Computed values

Compound	System	Theory	Remark	Result
a-SiO2, surface OH number density = 4.1 per nm²	etch step (*O)2SiF(OH) + HF(g) + HF(g) → (*O)2SiF2 + HF(g) + H2O(g) (HF replacing OH, with a second HF as the proton's relay), at a site where one Si atom starts bonded to F at 1.59, O at 1.59, O at 1.61, O at 1.63 Å, 1.45 nm² cell	r²SCAN+rVV10	one patch of a glass that a learned potential made; one site of one small amorphous model; the reference surface relaxed to a lower form; the surface is metastable, as it has a lower form	zero-point vibrational energy correction to the barrier from the adsorbed state -0.09 eV; zero-point vibrational energy correction to the TS energy, with separated reactants as the zero of energy 0.08 eV; zero-point vibrational energy correction to the coadsorption energy of both reactants before reaction 0.17 eV; ZPE(separated products) − ZPE(separated reactants) 0.01 eV
clean Si(001)-2×1	reaction PH3(g) → PH2* + H* (dissociative adsorption) at the two atoms of one dimer (bare Si and bare Si), 2.36 nm² cell	r²SCAN+rVV10	-	zero-point correction to Ea from the adsorbed state -0.10 eV; ZPE correction to the apparent activation barrier, measured from the separated reactants 0.00 eV; zero-point vibrational energy (ZPVE) correction to the adsorption energy of the reactant before it reacts 0.10 eV; ΔZPE of reaction (separated reactants → product) 0.06 eV
clean 2×1-reconstructed Si(001) surface with one Ge impurity just beneath the reaction site	reaction AsH3(g) → AsH2* + H* (dissociative adsorption) at the two atoms of one dimer (bare Si and bare Si), 2.36 nm² cell	r²SCAN+rVV10	-	zero-point correction to Ea from the adsorbed state -0.08 eV; ZPE correction to the apparent activation barrier, measured from the separated reactants -0.01 eV; zero-point vibrational energy (ZPVE) correction to the adsorption energy of the reactant before it reacts 0.07 eV; ΔZPE of reaction (separated reactants → product) 0.07 eV